compound & space group & case & functional & remark & result \\
\hline
gaseous Sc(OAc)3 & - & name: tris(acetato)scandium & ωB97X-D3(BJ) & - & Hirshfeld partial charge on scandium 0.65 e; Hirshfeld charge on each acetato ligand -0.22 e \\
Hf solute atom at the [1-10]-axis Σ3 symmetric tilt CSL boundary on the (111) plane of bcc Mo & - & one solute atom per 0.69 nm² & RPBE & the same calculation in r2SCAN missed its lab check & minimum segregation energy over all sites, relative to a substitutional site in bulk Mo (negative if bound) -0.35 eV \\
diamond cubic Si & Fd-3m & In on Si's site next to interstitial Cr, charge +1, spin 2, about Cs symmetry, nucleus: Cr with 9 Si at 2.52 to 2.85 Å and 1 In at 2.61 Å, part of the defect and with the most spin & r2SCAN on HSE06 geometries & transition-metal guests' couplings missed their lab check; the orbital term is left out, and may be large; in a test radical the isotropic part was over 25% off the all-electron value & A$_{iso}$(⁵³Cr) 6.23 MHz; anisotropic hyperfine constant b of ⁵³Cr (A∥ = a + 2b) -2.09 MHz \\
reaction Ti(CH3)2Cp2* + H* → Ti(CH3)2(Cp)* + CpH* on Si/Ti-terminated C54-TiSi2(131) (axes a < b < c) & - & - & rev-vdW-DF2 & this method puts whole depositions too far uphill & energy of reaction with all species adsorbed separately -1.42 eV \\
surface step MoOCl$_{4}$* + SiCl$_{3}$* → MoOCl$_{3}$* + SiCl$_{4}$* on the silicon-terminated (110) face of Mo$_{5}$Si$_{3}$ & - & - & harmonic transition-state theory on r2SCAN+rVV10//rev-vdW-DF2 & the same calculation in rev-vdW-DF2 missed its lab check on barriers; a bond is so stretched that an adsorbate may be little more than its pieces; the barrier may be too low, as DFT didn't follow the whole path; a much lower path may exist & log10 of the reverse rate constant in s⁻¹ at 300 °C, per site at unit coverages 1.6 \\
thermal ALD of PtSi on Si-terminated PtSi(011) (axes b < a < c) from Pt(CH3)3Cp, then Si3H8 & - & doses: 10 Pa for 2 s then 100 Pa for 10 s, with 5 s purges & a mean-field microkinetic model on r2SCAN+rVV10//rev-vdW-DF2 (worse than guessing on published processes) & this model missed its lab check; the model has no sink for the precursor's carbon, so any that stays limits growth; saturation is unsure, as dense layers rebuild the surface; no growth of PtSi; that may be false, as this functional puts deposition too far uphill & net Pt growth per cycle at 100 °C 0.00 atoms/nm²; net Si growth per cycle at 100 °C 0.00 atoms/nm²; net Pt growth per cycle at 200 °C 0.00 atoms/nm²; net Si growth per cycle at 200 °C 0.00 atoms/nm² \\
indium gallium oxide (amorphous, 1 In per 5 Ga) & - & Ga atom (bonded to 4 O; 3.56 Å from the defect) at an O vacancy (charge +2; the missing O was bonded to 1 In and 2 Ga; nearest metals Ga at 1.7 Å, Ga at 2.3 Å, In at 2.5 Å, Ga at 3.0 Å and Ga at 3.2 Å) & HSE06 on r2SCAN geometries & such values missed their lab check; a learned potential made the glass; the sign means little, as η is near 1 & quadrupole interaction constant C_Q of the ⁷¹Ga nucleus 7.3 MHz \\
amorphous In-Ga oxide (In:Ga = 1:2) & - & O atom (bonded to 2 In and 2 Ga at 1.82 to 2.29 Å), defect-free, quenched sample 6 & r2SCAN with semicore states & such values missed their lab check; a learned potential made the glass & ¹⁷O quadrupole coupling C_Q (eQV_zz/h) -2.40 MHz \\
alpha-quartz GeO2 & P3121 & interstitial S, in the lowest form on its migration path & DFT-HSE06 & a rival form or path lies close; not checked against measurements & defect relaxation volume for q = 0 29.6 Å^3 \\
gallium zinc oxide (amorphous, 1 Ga per 1 Zn) & - & Zn atom (bonded to 4 O; 3.76 Å from the defect) at an O vacancy (charge +2; the missing O was bonded to 1 Ga and 2 Zn; nearest metals Zn at 1.9 Å, Ga at 2.4 Å, Zn at 2.4 Å, Ga at 2.7 Å and Zn at 2.8 Å) & DFT-r2SCAN & such values missed their lab check; a learned potential made the glass; the sign means little, as η is near 1 & nuclear quadrupole coupling constant C_Q of ⁶⁷Zn -20.4 MHz; quadrupolar asymmetry 0.90 \\
gaseous MoOClI & - & name: chloroiodooxomolybdenum & G0W0@ωB97X-D3(BJ)//ωB97X-D3(BJ) & not checked against measurements & binding energy of occupied level 13 counted down from the HOMO, degenerate levels counted once 14.5 eV; binding energy of occupied level 14 counted down from the HOMO, degenerate levels counted once 14.8 eV; binding energy of occupied level 15 counted down from the HOMO, degenerate levels counted once 14.8 eV; binding energy of occupied level 16 counted down from the HOMO, degenerate levels counted once 21.1 eV; binding energy of occupied level 17 counted down from the HOMO, degenerate levels counted once 24.8 eV; binding energy of occupied level 18 counted down from the HOMO, degenerate levels counted once 29.0 eV \\
wurtzite zinc monoxide & P6$_{3}$mc & rhodium atom occupying a zinc lattice site, neutral, 3 unpaired electrons, 1e20 defects/cm³, averaged over directions & HSE06 (partly with r2SCAN force constants) + T-matrix and Boltzmann transport & the same calculation in r2SCAN missed its lab check; leaves out scattering by the defect's spin or reorientation & κ$_{lat}$ at 300 K with boundary scattering (L = 20 nm) 9.55 W/m·K; κ$_{lat}$ at 300 K with boundary scattering (L = 100 nm) 17.0 W/m·K; κ$_{lat}$ at 300 K with boundary scattering (L = 1000 nm) 26.2 W/m·K \\
Sb2Te3 & R-3m & tetradymite structure, in shear on (0001) along [2-1-10], other stresses relaxed & optB88-vdW & - & Cauchy shear stress τ under 1.4% shear deformation 0.25 GPa; Cauchy shear stress τ under 3.5% shear deformation 0.54 GPa; Cauchy shear stress τ under 4.4% shear deformation 0.60 GPa; Cauchy shear stress τ under 5.2% shear deformation 0.63 GPa; Cauchy shear stress τ under 6.1% shear deformation 0.62 GPa; Cauchy shear stress τ under 7% shear deformation 0.59 GPa \\
glassy GeSe$_{2}$ & - & one CO molecule, at one cell's lowest site, centred 3.2 Å from the nearest atom of the undisturbed glass, closest contact C to Se 3.22 Å & rev-vdW-DF2 on r2SCAN+rVV10 geometries & not checked against measurements; a learned potential made the glass & incorporation energy E$_{inc}$ (free-gas reference, negative means bound) -0.20 eV \\
indium zinc oxide (amorphous, 1 In per 3 Zn) & - & Zn atom (bonded to 4 O; 3.95 Å from the defect) at interstitial H (charge +1; as a hydroxyl; nearest metals Zn at 2.3 Å, Zn at 2.4 Å, In at 2.6 Å, In at 2.8 Å and In at 2.9 Å) & DFT-r2SCAN & not checked against measurements; a learned potential made the glass; without the cell's charged background, about 0.2 eV higher per unit of positive charge; with the core hole its sign may differ & Zn 1s XPS binding energy shift (initial-state approximation) referenced to the mean of all Zn sites in the defect-free film -0.15 eV; initial-state Zn 1s core-level shift (CLS) from the same atom's binding energy in the pristine structure -0.03 eV \\
BaTiO$_{3}$ perovskite, 2 Ba replaced by K and 2 Ti replaced by Ta, 8 formula units & - & one quasi-random cell, stress-free, space group Cm, pseudocubic axes a ≤ b ≤ c, single domain at 0 K and fixed strain & r2SCAN+rVV10 with PBEsol's Born charges and ε∞ & this method missed its lab check; the cell is polar, so this may be a frozen ferroelectric's response & lowest principal static dielectric constant 36.1; second-largest principal static dielectric constant 63.0; highest principal value of the static permittivity tensor 80.7 \\
one Br atom on free-standing graphene with a four-atom hole (one C and its three neighbours) & - & - & RPBE-D3(0) on r2SCAN+rVV10 geometries & barely checked against measurements & adsorption energy at the most favorable site (isolated-atom reference, positive if exothermic) 1.14 eV; energy relative to ½ Br$_{2}$, at its deepest site -0.03 eV; lowest-energy-site energy relative to adsorption on the pristine layer -0.34 eV \\
ordered Hf$_{0.5}$Zr$_{0.5}$O$_{2}$ & Pc & gallium atom occupying a hafnium lattice site complexed with a tungsten atom occupying a hafnium lattice site, polar orthorhombic phase, Hf and Zr in alternate (001) planes, charge -2, spin 3/2, about C1 symmetry, nucleus: O with 1 Zr at 2.11 Å, 1 Hf at 2.12 Å and 1 W at 2.12 Å, 2.12 Å from the atom with the most spin & r2SCAN on HSE06 geometries & in a test radical the isotropic part was over 25% off the all-electron value & Fermi contact hyperfine coupling a$_{iso}$ of ¹⁷O -2.49 MHz; anisotropic part b of the ¹⁷O hyperfine interaction (A∥ = a$_{iso}$ + 2b) 1.39 MHz \\
HfO2/SiO2 on Si(001) & - & O atom (bonded to 3 Hf at 1.98 to 2.20 Å; 2.8 Å from the defect's centre; 4.6 Å into the amorphous HfO2 from the SiO2/HfO2 interface nearest the channel's upper face) at an O vacancy (charge 0; 3.5 Å into the amorphous HfO2 from the SiO2/HfO2 interface nearest the channel's upper face) in a stack & PBEsol ΔSCF on HSE06 geometries & atoms' shifts narrowly missed their lab check; one small model of the interface; without the defect, a final state kept from drawing electrons into an empty level; a final state kept from drawing electrons into an empty level & XPS binding-energy shift of O 1s from the same atom's defect-free value -0.07 eV; contribution of initial-state effects to the oxygen 1s XPS shift compared with the same atom without the defect 0.05 eV; final-state component of the O 1s CLS vs. the same atom in the defect-free cell -0.12 eV \\
SiCl2 adsorbed on bare monoclinic ZrO2(-111) & - & coverage 0.75 per nm², intact & r2SCAN+rVV10 & - & net Bader charge of the adsorbate 0.11 e; vacuum energy level shift on adsorption 0.50 eV \\
hexagonal lanthanum sesquioxide & - & silicon atom occupying a lanthanum lattice site complexed with a zirconium atom occupying a lanthanum lattice site, charge +1, spin 1/2, about Cs symmetry, nucleus: La with 7 O at 2.40 to 2.66 Å, 4.01 Å from the atom with the most spin, mean of 2 alike & PBEsol on HSE06 geometries & hardly checked against measurements for such a metal; this charge is never the stable one; the isotropic part lacks core polarization & ¹³⁹La Fermi contact hyperfine coupling 23.8 MHz; ¹³⁹La dipolar hyperfine term A$_{dip}$ (A∥ = A$_{iso}$ + 2A_dip) 0.86 MHz \\
scission of the In-O linkage in In(OH)$_{2}$(H$_{2}$O)-OGa(OH)$_{2}$(H$_{2}$O), a cluster model for an oxide containing In, Ga, Zn or Sn such as IGZO or ITO, by HCl in water & - & 3 further explicit waters, etchant at 1 mol/L, its parts already together, a path on which the metal first binds the new group & ωB97M-V/C-PCM//B3LYP-D4 & this method missed its lab check; the metal has fewer neighbors than in many solids, so may react far more easily than its film; the metal may hold too few waters; ωB97M-V's barriers on metals are below measured ones; forms with a further bridge, which can be much lower, were left out & Δ‡G at 25 °C (greatest increase from the reactants or any preceding local minimum) 42.2 kJ mol⁻¹; log10(k$_{Eyring}$/s⁻¹) per bond at 25 °C with 1 mol/L pre-associated etchant 5.4 \\
Si–H bond cleavage in the silicon cluster model SiH(SiH$_{3}$)$_{2}$-H by HF$_{2}$⁻ in aqueous solution & - & 1 further explicit water, etchant at 1 mol/L, associative path & LC-ωPBE-D3(BJ)/SMD//B3LYP-D4 & this method missed its lab check; rough, as its top isn't a saddle; with so few waters the barrier may be far off & Δ‡G at 25 °C (greatest increase from the reactants or any preceding local minimum) 86.8 kJ mol⁻¹; base-10 logarithm of the per-bond Eyring rate in s⁻¹ at 25 °C and an etchant concentration of 1 mol L⁻¹ -2.4 \\
MoP (molybdenum monophosphide) & P-6m2 & free-standing 0.84 nm thick (10-10) film, 6 atomic layers, unlike faces with the top one P-terminated, with 9.7 O atoms/nm² adsorbed in an ordered layer on the top face, 300 K, current along [0001] & RPBE on rescaled r2SCAN geometries & not checked against measurements; very sensitive to the Fermi level & ballistic electrical conductance per unit transverse length 4.07 G₀/nm; conductance per unit cross-section in the ballistic limit 0.373 ×10¹⁵ S/m²; ratio of ballistic conductance per cross-sectional area to that of the bulk 0.506; bulk-normalized conductivity (CRTA, same τ as bulk) 0.227; ballistic conductance normalised by that of the bare film for the same transport direction 0.493 \\
Mg-for-Al substitution at the Σ5 (310)[001] symmetric tilt grain boundary in RhAl of CsCl type & - & substituting for Al 1.3 Å from the boundary plane, one solute atom per 0.84 nm² & DFT-r2SCAN & not checked against measurements & ΔE$_{seg}$ from a substitutional site in bulk RhAl (negative = attractive) 0.14 eV \\
MoSi$_{2}$ (moly disilicide) & I4/mmm & interstitial oxygen atom, most stable site, O next to 2 Si and 2 Mo, O taken from O2 gas & RPBE on rescaled r2SCAN geometries & not checked against measurements & dissolution energy neglecting zero-point vibrations 1.44 eV; solution energy E$_{sol}$ with r²SCAN ZPE 1.49 eV \\
bare (0001) β-Si$_{3}$N$_{4}$ & - & Ga atom (bonded to 2 C, and to N of the surface) of intact adsorbed GaEt3, coverage 0.67 per nm² & r2SCAN ΔSCF on r2SCAN+rVV10 geometries & its lab check passed, but had no case like this; the surface is metastable, as it has a lower form; partly dissociated, with a bond stretched by over 18%; its calibration, in a metal, may not carry over; at best metastable, as a reacted form is lower & Ga 2p3/2 core ionization energy (relative to the vacuum level of the surface with no adsorbate, calibrated using one experimental peak) 1123.31 eV \\
Cu (copper) & Fm-3m & substitutional beryllium dopant & optB86b-vdW on r2SCAN geometries & not checked against measurements & heat of solution of Be from bulk beryllium 0.08 eV \\
Ge(111):H (1 H per top Ge) & - & etch step (*Ge)SiF3 + H2O(g) → *GeH + SiF3(OH)(g) (H2O breaking the last Si-Ge back bond), 1.25 nm² cell & HSE06-D3(BJ)//r2SCAN+rVV10 & its k-points omit Γ, so the gap may be too wide & calculated band gap of the thin slab before the reaction step, including surface states 1.82 eV; vacuum-referenced highest occupied eigenvalue of the slab prior to the step -5.27 eV; E$_{LUMO}$ − E$_{vac}$ of the slab before reaction -3.45 eV; calculated thin-slab energy gap at the reaction saddle point, taking surface states into account 1.80 eV; calculated thin-slab band gap including surface states after the reaction step and removal of any gaseous product 1.82 eV; E$_{HOMO}$ − E$_{vac}$ of the slab (after the step, any gaseous product desorbed) -4.87 eV \\
*RhH(CO)$_{4}$ → *Rh(CO)$_{4}$ + *H on Rh(111) predosed with hydrogen to 9.9 atoms nm⁻² & - & 1.01 nm² cell & harmonic transition-state theory on RPBE//rev-vdW-DF2 & an adsorbed state may be short-lived; it may split as it lands; may be too fast, as any rise to the separated fragments isn't counted & lg(k$_{fwd}$/s⁻¹) at 200 °C 13.0; lg(k$_{fwd}$/s⁻¹) at 300 °C 13.1; lg(k$_{fwd}$/s⁻¹) at 400 °C 13.1 \\
wurtzite aluminium nitride & P6$_{3}$mc & antisite aluminum on the nitrogen sublattice, net spin 0 μB at charge +4 and 1 μB at charge +3 & DD-r2SCAN & the same atoms are lower as another defect; one charge is never the lowest (negative U); an unsure charge correction; one vibration describes it poorly; such values missed their lab check & mean number of phonons emitted (Huang–Rhys factor) on relaxing in charge state +4 from the charge +3 geometry 43; effective phonon energy ħΩ in charge state +4, along the +4/+3 configuration coordinate 32 meV; mean number of phonons emitted (Huang–Rhys factor) on relaxing in charge state +3 from the charge +4 geometry 44; effective phonon energy ħΩ in charge state +3, along the +4/+3 configuration coordinate 24 meV; free-to-bound emission linewidth at 0 K (electron capture in charge state +4) 0.42 eV; PL FWHM (0 K, hole capture, initial charge +3) 0.44 eV \\
o-HfO$_{2}$ (Pca2_1) anion-doped with Se on 3.12% of the anion sublattice & - & stress-free, Hf32O62Se2 cell, uniform polarization reversal with the polar and spacer layers swapping roles & HSE06 on r2SCAN+rVV10 geometries & not checked against measurements; may be too low, as this method's own top may lie elsewhere & polarization reversal barrier 48.7 meV per formula unit \\